Calculated properties

We ran HSE06 hybrid DFT on Mo3NbSSe7 (P3m1, no. 156) (+0.8% (0001) biaxial strain) and found that its density of states within about 0.4 eV of the Fermi level is 0.178 states/eV per atom.